Simulation summary

AlCaLaO<sub>4</sub> (I4mm, #107), (110) in-plane biaxial strain of +3%
functional: PBE
out-of-plane strain ε<sub>⊥</sub> for the (110) orientation: -1.903 %